rev-vdW-DF2 gives PdRe2O8 in C2221 a calculated band gap of 1.39 eV.